Calculations on C on S's site next to Ti on Mo's site in 2H-MoS2 (P63/mmc) (2H polytype, at the measured lattice, charge -1, Cs symmetry, local vibrational mode: the 2nd highest of 3) with r²SCAN yield a harmonic vibrational frequency shift on substituting ¹³C for the defect's ¹²C of -21.8 cm-1.
Calculations on a Ga atom (bonded to 4 O; 2.86 Å from the defect) at interstitial H (charge -1; as a hydroxyl; nearest metals Ga at 2.4 Å, Zn at 2.7 Å, Ga at 2.9 Å, In at 3.1 Å and In at 3.2 Å) in a-InGaZnO (In:Ga:Zn = 1:3:2) with HSE06 on r²SCAN geometries (remark: such values missed their lab check; a learned potential made the glass; metals trap two of the electrons, and in HSE06 such forms are almost never as stable as charge +1; includes a lasting rearrangement of the glass) yield a ⁷¹Ga quadrupole coupling C_Q (eQV_zz/h) of -17.3 MHz.
With ωB97X-D3(BJ), we obtain for gaseous SnH3(SH) (name: trihydrido(sulfanyl)tin) a Sn–H distance (center to ligand) of 1.700 Å, a Sn–S interatomic distance of 2.388 Å, a minimum bond angle θ(H–Sn–H) of 110 °, a maximum bond angle θ(H-Sn-H) of 111 °, a narrowest H–Sn–S angle of 105 ° and a largest ∠H–Sn–S of 109 °.
With rev-vdW-DF2, we obtain for trigonal ditantalum nitride (P-31m) a d_min(N-N) of 3.056 Å, a nearest N–Ta separation of 2.144 Å and a d_min(Ta-Ta) of 3.010 Å.
With r²SCAN+rVV10, we obtain for the reaction Si-O + H2 → Si-H + H-O of one molecule with one Si-O bond in Si27C18O45H54 model of organosilicate glass (SiCOH) with a methyl-to-silicon ratio of 2:3 (after reaction at a single site chosen for low TS energy (bond length 1.64 Å, attacked Si bound to 3 O and 1 C, leaving O bound to 2 Si at 127° to the reacting bond)) (remark: the glass is a bond-switching model) a Bader charge on the attacked Si atom of 3.02 e, a net atomic charge of the leaving O from Bader analysis of -1.45 e, a Bader charge q of the attacking H from the incoming molecule of -0.68 e and a Bader charge of the transferred hydrogen of 0.63 e.
With r²SCAN+rVV10, we obtain for a Si atom (in SiH3; bonded to 3 H, and to O of the surface) of the adsorbed product of the step O-H* + Si2H6 → O-SiH3* + SiH4 on hydroxylated α-Al2O3(0001), with 15.3 bridging OH per nm² (coverage 0.73 per nm²) (remark: the product may have lower forms) a bonded Si–H distance of 1.49 Å, an interatomic distance of the Si-O bond (adsorbate to substrate) of 1.63 Å and a height along the surface normal, measured from the adsorbate-free slab's topmost heavy atom of 1.7 Å.
Calculations on the reaction O-H* + benzaldehyde → O-(benzaldehyde·H)* on amorphous HfO2 with 6.7 OH per nm² (1.19 nm² cell, gas at 10 Pa) with transition-state theory on r²SCAN+rVV10 (remark: this method missed its lab check on sticking probabilities; one patch of a glass that a learned potential made; with estimated vibrations) yield a log10 of the frequency factor for reaction of the adsorbed molecule in s⁻¹ at 250 °C of 11.6 and a decadic logarithm of the rate coefficient in s⁻¹ for reaction out of the adsorbed state at 250 °C of 1.5.
Calculations on a system of two uncharged Al atoms in free space (lowest-energy electronic state found) with scalar-relativistic r²SCAN yield a HOMO level at 0.1 Å separation of -2.49 eV, a HOMO level at 0.125 Å separation of -1.65 eV, a HOMO level at 0.15 Å separation of -1.35 eV, a HOMO level at 0.2 Å separation of -4.14 eV, a HOMO level at 0.25 Å separation of -4.70 eV and a HOMO level at 0.3 Å separation of -5.18 eV.